DFT results

Crystal  Case  Method  Distance from the Ru solute to the nearest Si atom [angstrom]  Distance from the Ru solute to the nearest W atom [angstrom]  Bader charge of the Ru solute [e]  Atomic volume of the Ru solute (Voronoi) [Å^3]
W-site Ru at the symmetric tilt grain boundary with (114) boundary plane and [1-10] tilt axis in C11b WSi2  site of lowest segregation energy, one solute atom per 0.82 nm²  r2SCAN  2.43  3.06  -0.87  13.6